r²SCAN+rVV10 predicts that I41/amd LuVO4(100) on R-3m NiBr2(0001) has a separation work of 0.29 J/m^2, a shortest nearest-neighbour distance across the interface of 3.14 angstrom and a dipole-induced potential shift at the interface of 0.18 eV.
r²SCAN+rVV10 gives R-3m Sb2Te3(0001) on P63/mmc BaAgP(0001) a separation work of 0.81 J/m^2, a shortest nearest-neighbour distance across the interface of 3.55 angstrom and a dipole-induced potential shift at the interface of 2.95 eV.
HSE06+SOC predicts that the Ge/Al0.9375Ga0.0625As0.9375Sb0.0625 heterojunction grown on Ge(110) has a VBM of the first layer relative to the second layer of 1.052 eV, a theoretical Eg(first layer) of 0.716 eV and a theoretical Eg(second layer) of 1.766 eV.
r²SCAN predicts that a film of largely disordered AlHf on a-ZrO2, with 7 O/nm² at the interface (remark: a learned potential made the glass; this method failed its lab check) has an effective metal work function of 3.547 eV.
r²SCAN with hybrid band edges predicts that the a-InPrO3–GaN interface (remark: a learned potential made the glass; 4f levels left out) has a ΔEv (hole barrier) of 1.013 eV.
r²SCAN+rVV10 predicts that Sr (001) in contact with graphite-type C (0001) has a separation between the metal and substrate slabs of 2.39 angstrom.
r²SCAN+rVV10 with HSE06 band edges predicts that Cmcm SnSe(010) on F-43m NdPdBi(100) (remark: 4f levels left out) has a VBM of the film relative to the substrate of -0.81 eV and a CBM of the film relative to the substrate of -0.54 eV.
r²SCAN+rVV10 with HSE06 band edges predicts that Cd (0001) in contact with polar orthorhombic hafnia-type HfO2 (110) has a Schottky barrier to the conduction band of 2.40 eV.